[rev-vdW-DF2] the reaction NH3* → NH2* + H* on Ru(0001) precovered with 1.3 (EtCp) per nm², 1.59 nm² cell (remark: this method missed its lab check on clean surfaces' barriers): forward activation barrier from the adsorbed reactant = 1.25 eV, reverse barrier referenced to the products adsorbed separately = 1.45 eV
[RPBE//rev-vdW-DF2] reaction MoCp(CO)2(NO)* → Mo(CO)2(NO)* + (Cp)* on Mo(110) precovered with 1.1 (Cp) per nm², 1.75 nm² surface supercell (remark: it may split as it lands; DFT didn't follow the whole path): forward activation barrier from the adsorbed reactant = 2.88 eV